First-principles data

compound, symmetry, case, method, work function φ [eV]
Hf4CuP, No. 124, "(101)-oriented surface, thickness t = 8.1 Å", optB86b-vdW, 3.83